Calculated properties

According to G₀W₀@r2SCAN, CuAs2O6 [C2/m, No. 12] has a minimum direct quasiparticle gap within a single spin channel (G_0W_0, r²SCAN starting point) of 2.54 eV, a CBM spin splitting (G0W0, r²SCAN starting point) of 0.00 eV, a r2SCAN+G0W0 band gap of 2.53 eV and a VBM spin splitting from G0W0 with an r2SCAN starting point of 0.00 eV.